DFT results

PET-OMat-S (machine-learned potential) run on Fe2PdNi5 (I4/mmm, #139) finished: G_Hill = 88.71 GPa, Hill-averaged Young's modulus = 225.5 GPa, highest zone-center phonon frequency of the computed cell = 297.8 cm-1, mixing energy relative to Ni3Fe and Pd3Fe in the Pm-3m structure = 33.92 meV per atom, ν (Hill average) = 0.271, speed of sound (longitudinal, polycrystalline) = 5.576 km s⁻¹